MgZnIn14 [P4/mmm]; DFT-r2SCAN; 450 nm reflectance: 91 %; 550 nm reflectance: 91 %; 633 nm reflectance: 91 %; 650 nm reflectance: 91 %
Ba3Rh2Ga4 [C2/m]; DFT-r2SCAN; 450 nm reflectance: 49 %; 550 nm reflectance: 49 %; 633 nm reflectance: 49 %; 650 nm reflectance: 49 %
Ca2MgN [R-3m]; DFT-r2SCAN; 450 nm reflectance: 39 %; 550 nm reflectance: 51 %; 633 nm reflectance: 63 %; 650 nm reflectance: 66 %
BaPtP2 [P2/m]; DFT-r2SCAN; 450 nm reflectance: 39 %; 550 nm reflectance: 38 %; 633 nm reflectance: 45 %; 650 nm reflectance: 46 %
CaLaMg4 [Imm2]; DFT-r2SCAN; 450 nm reflectance: 58 %; 550 nm reflectance: 67 %; 633 nm reflectance: 70 %; 650 nm reflectance: 71 %
HfTi2Ir3 [P4/mmm]; DFT-r2SCAN; 450 nm reflectance: 51 %; 550 nm reflectance: 56 %; 633 nm reflectance: 54 %; 650 nm reflectance: 53 %
BaIn4F12 [Im-3m]; DFT-r2SCAN; 450 nm reflectance: 0.0 %; 550 nm reflectance: 31 %; 633 nm reflectance: 80 %; 650 nm reflectance: 82 %
MnGa2 [P4/mmm]; DFT-r2SCAN; 450 nm reflectance: 52 %; 550 nm reflectance: 45 %; 633 nm reflectance: 40 %; 650 nm reflectance: 40 %
InTa2S6 [P-3m1]; DFT-r2SCAN; 450 nm reflectance: 40 %; 550 nm reflectance: 37 %; 633 nm reflectance: 34 %; 650 nm reflectance: 34 %
YZr2Si2 [P4/mbm]; DFT-r2SCAN; 450 nm reflectance: 44 %; 550 nm reflectance: 47 %; 633 nm reflectance: 50 %; 650 nm reflectance: 50 %
CaPd3 [I4/mmm]; DFT-r2SCAN; 450 nm reflectance: 47 %; 550 nm reflectance: 51 %; 633 nm reflectance: 53 %; 650 nm reflectance: 53 %
Hf2Ir5Pt [Pbam]; DFT-r2SCAN; 450 nm reflectance: 47 %; 550 nm reflectance: 47 %; 633 nm reflectance: 49 %; 650 nm reflectance: 50 %
LaMgBi2 [P4/mmm]; r2SCAN+rVV10; 450 nm reflectance: 48 %; 550 nm reflectance: 46 %; 633 nm reflectance: 57 %; 650 nm reflectance: 60 %
Rh8AuB5 [C2/m]; DFT-r2SCAN; 450 nm reflectance: 46 %; 550 nm reflectance: 50 %; 633 nm reflectance: 55 %; 650 nm reflectance: 56 %
BaMgAgBi2 [I-4m2]; r2SCAN+rVV10; 450 nm reflectance: 48 %; 550 nm reflectance: 43 %; 633 nm reflectance: 39 %; 650 nm reflectance: 39 %
Sc2IrAu [P4/mmm]; DFT-r2SCAN; 450 nm reflectance: 32 %; 550 nm reflectance: 41 %; 633 nm reflectance: 52 %; 650 nm reflectance: 54 %
Sc2PdPt3Si4 [P-4m2]; DFT-r2SCAN; 450 nm reflectance: 45 %; 550 nm reflectance: 44 %; 633 nm reflectance: 45 %; 650 nm reflectance: 44 %
Ca2Pt4GaGe3 [P-4m2]; DFT-r2SCAN; 450 nm reflectance: 48 %; 550 nm reflectance: 61 %; 633 nm reflectance: 67 %; 650 nm reflectance: 66 %
Pd5Pt6Zn [Immm]; DFT-r2SCAN; 450 nm reflectance: 67 %; 550 nm reflectance: 72 %; 633 nm reflectance: 75 %; 650 nm reflectance: 76 %
MgIrSi [Pnma]; DFT-r2SCAN; 450 nm reflectance: 40 %; 550 nm reflectance: 49 %; 633 nm reflectance: 51 %; 650 nm reflectance: 50 %
ScZn11Ga [C2/m]; DFT-r2SCAN; 450 nm reflectance: 71 %; 550 nm reflectance: 69 %; 633 nm reflectance: 66 %; 650 nm reflectance: 65 %
HfRhPdAu [Pmmm]; DFT-r2SCAN; 450 nm reflectance: 64 %; 550 nm reflectance: 61 %; 633 nm reflectance: 58 %; 650 nm reflectance: 57 %
NbCoRuZn [F-43m]; DFT-r2SCAN; 450 nm reflectance: 58 %; 550 nm reflectance: 54 %; 633 nm reflectance: 56 %; 650 nm reflectance: 55 %
Zr2IrIn [P4/mmm]; DFT-r2SCAN; 450 nm reflectance: 50 %; 550 nm reflectance: 51 %; 633 nm reflectance: 52 %; 650 nm reflectance: 53 %
Ca2RhCu [Amm2]; DFT-r2SCAN; 450 nm reflectance: 47 %; 550 nm reflectance: 53 %; 633 nm reflectance: 54 %; 650 nm reflectance: 54 %
La6RhP2S3 [C2/m]; r2SCAN+rVV10; 450 nm reflectance: 33 %; 550 nm reflectance: 28 %; 633 nm reflectance: 24 %; 650 nm reflectance: 24 %
CaRh3Si2 [P6/mmm]; DFT-r2SCAN; 450 nm reflectance: 52 %; 550 nm reflectance: 66 %; 633 nm reflectance: 64 %; 650 nm reflectance: 64 %
MgPd5Bi [P4/mmm]; DFT-r2SCAN; 450 nm reflectance: 59 %; 550 nm reflectance: 60 %; 633 nm reflectance: 63 %; 650 nm reflectance: 63 %
Nb3InBi5 [P6/mmm]; r2SCAN+rVV10; 450 nm reflectance: 53 %; 550 nm reflectance: 51 %; 633 nm reflectance: 48 %; 650 nm reflectance: 48 %
Hf2FeIr [P4/mmm]; DFT-r2SCAN; 450 nm reflectance: 46 %; 550 nm reflectance: 46 %; 633 nm reflectance: 48 %; 650 nm reflectance: 48 %
Ca2N2Br [C2/c]; DFT-r2SCAN; 450 nm reflectance: 17 %; 550 nm reflectance: 11 %; 633 nm reflectance: 29 %; 650 nm reflectance: 32 %
ScHf [Pmmn]; DFT-r2SCAN; 450 nm reflectance: 56 %; 550 nm reflectance: 55 %; 633 nm reflectance: 49 %; 650 nm reflectance: 48 %